compound	space group	system	functional	calculated band gap [eV]	experimental value
shcherbinaite (V₂O₅)	-	-	GGA-PBE	1.80	band gap 2.1 eV
HfTiO4	Pmc21	(110) surface, 7.1 Å film	GGA-PBE	3.44	HfTiO4 (orthorhombic, Pbcn): optical gap 3.42 eV (film, annealed, indirect allowed transition, XPS Hf:Ti 0.38:0.62, optical absorption)
In₂S₃	R3̄c	(0001) face, 5.9 Å film	HSE06+D3(BJ)	2.36	bulk In2S3 (I41/amd): band gap 2.1 eV
Al₄In₂TeSe₃S₂	-	2D form	HSE06@PBE	2.80	-
tausonite (SrTiO₃)	-	-	HSE	3.20	band gap 3.3 eV (cubic perovskite, indirect, approximate)
MoTe₂	-	2D form	r²SCAN	1.12	-
ZrSnS4	P2/m	sheet, 2 layers	HSE	1.03	-
VNbO₄	I4₁md	(110) face, 7.0 Å film	HSE	2.42	-
3C-SiC	F-43m	-	revPBE	1.43	band gap 2.42 eV (3C, indirect, cryogenic temperature)
BaLaGaO4	I4mm	(100) surface, 4.0 Å film	PBE0@PBE	4.71	-
Sc₄AlGaN₆	Cm	-	GW (G0W0@PBE)	2.07	-
Pt2Si	P-62m	(10-10) surface, 16.9 Å film	r²SCAN	0.00	-